C4H6N6O [Cc, #9] | r2SCAN+rVV10 shifted to the HSE06 gap | direct-transition absorption onset at α = 1 × 10⁴ cm⁻¹: 5.38 eV | computed absorption edge offset above Eg: 0.00 eV | direct-transition absorption onset at α = 10 × 10⁴ cm⁻¹: 5.41 eV | direct absorption coefficient at 589 nm: 0.00 per μm | limiting efficiency of a 0.5-micrometre-thick solar cell based on the direct absorption spectrum: 0.0 %
SrNaCsCl4 [P2_1/m, #11] | r2SCAN+rVV10 shifted to the HSE06 gap | direct-transition absorption onset at α = 1 × 10⁴ cm⁻¹: 6.22 eV | computed absorption edge offset above Eg: 0.10 eV | direct-transition absorption onset at α = 10 × 10⁴ cm⁻¹: 7.26 eV | direct absorption coefficient at 589 nm: 0.00 per μm | limiting efficiency of a 0.5-micrometre-thick solar cell based on the direct absorption spectrum: 0.0 %
Cu2AgRbI4 [I222, #23] | r2SCAN+rVV10 shifted to the HSE06 gap | direct-transition absorption onset at α = 1 × 10⁴ cm⁻¹: 3.88 eV | computed absorption edge offset above Eg: 0.44 eV | direct-transition absorption onset at α = 10 × 10⁴ cm⁻¹: 3.96 eV | direct absorption coefficient at 589 nm: 0.00 per μm | limiting efficiency of a 0.5-micrometre-thick solar cell based on the direct absorption spectrum: 0.1 %
VSrO3 [Cmcm, #63] | r2SCAN+U shifted to the HSE06 gap | direct-transition absorption onset at α = 1 × 10⁴ cm⁻¹: 3.81 eV | computed absorption edge offset above Eg: 0.33 eV | direct-transition absorption onset at α = 10 × 10⁴ cm⁻¹: 3.95 eV | direct absorption coefficient at 589 nm: 0.00 per μm | limiting efficiency of a 0.5-micrometre-thick solar cell based on the direct absorption spectrum: 0.3 %
AlKGe2O6 [C2/c, #15] | r2SCAN shifted to the HSE06 gap | direct-transition absorption onset at α = 1 × 10⁴ cm⁻¹: 5.79 eV | computed absorption edge offset above Eg: 0.48 eV | direct-transition absorption onset at α = 10 × 10⁴ cm⁻¹: 6.53 eV | direct absorption coefficient at 589 nm: 0.00 per μm | limiting efficiency of a 0.5-micrometre-thick solar cell based on the direct absorption spectrum: 0.0 %
C14H38N8NiO12 [P-1, #2] | r2SCAN+rVV10 shifted to the HSE06 gap | direct-transition absorption onset at α = 1 × 10⁴ cm⁻¹: 3.93 eV | computed absorption edge offset above Eg: 0.94 eV | direct-transition absorption onset at α = 10 × 10⁴ cm⁻¹: 4.16 eV | direct absorption coefficient at 589 nm: 0.00 per μm | limiting efficiency of a 0.5-micrometre-thick solar cell based on the direct absorption spectrum: 0.8 %
Ca3In2(SeO3)6 [R-3c] | r2SCAN shifted to the HSE06 gap | direct-transition absorption onset at α = 1 × 10⁴ cm⁻¹: 5.34 eV | computed absorption edge offset above Eg: 0.07 eV | direct-transition absorption onset at α = 10 × 10⁴ cm⁻¹: 6.16 eV | direct absorption coefficient at 589 nm: 0.00 per μm | limiting efficiency of a 0.5-micrometre-thick solar cell based on the direct absorption spectrum: 0.0 %
ZnRbP3O9 [R32, #155] | r2SCAN shifted to the HSE06 gap | direct-transition absorption onset at α = 1 × 10⁴ cm⁻¹: 7.41 eV | computed absorption edge offset above Eg: 0.50 eV | direct-transition absorption onset at α = 10 × 10⁴ cm⁻¹: 8.71 eV | direct absorption coefficient at 589 nm: 0.00 per μm | limiting efficiency of a 0.5-micrometre-thick solar cell based on the direct absorption spectrum: 0.0 %
La2TlSbO7 [Imma, #74] | r2SCAN shifted to the HSE06 gap | direct-transition absorption onset at α = 1 × 10⁴ cm⁻¹: 3.85 eV | computed absorption edge offset above Eg: 1.08 eV | direct-transition absorption onset at α = 10 × 10⁴ cm⁻¹: 4.35 eV | direct absorption coefficient at 589 nm: 0.00 per μm | limiting efficiency of a 0.5-micrometre-thick solar cell based on the direct absorption spectrum: 0.2 %
Sr2HIO6 [P1, #1] | r2SCAN shifted to the HSE06 gap | direct-transition absorption onset at α = 1 × 10⁴ cm⁻¹: 4.84 eV | computed absorption edge offset above Eg: 0.43 eV | direct-transition absorption onset at α = 10 × 10⁴ cm⁻¹: 5.52 eV | direct absorption coefficient at 589 nm: 0.00 per μm | limiting efficiency of a 0.5-micrometre-thick solar cell based on the direct absorption spectrum: 0.0 %
SrBa2TeO6 [C2/m, #12] | r2SCAN shifted to the HSE06 gap | direct-transition absorption onset at α = 1 × 10⁴ cm⁻¹: 5.90 eV | computed absorption edge offset above Eg: 0.62 eV | direct-transition absorption onset at α = 10 × 10⁴ cm⁻¹: 6.45 eV | direct absorption coefficient at 589 nm: 0.00 per μm | limiting efficiency of a 0.5-micrometre-thick solar cell based on the direct absorption spectrum: 0.0 %
TlH2F10As [P2_1/c, #14] | r2SCAN+rVV10 shifted to the HSE06 gap | direct-transition absorption onset at α = 1 × 10⁴ cm⁻¹: 4.52 eV | computed absorption edge offset above Eg: 0.57 eV | direct-transition absorption onset at α = 10 × 10⁴ cm⁻¹: 5.82 eV | direct absorption coefficient at 589 nm: 0.00 per μm | limiting efficiency of a 0.5-micrometre-thick solar cell based on the direct absorption spectrum: 0.0 %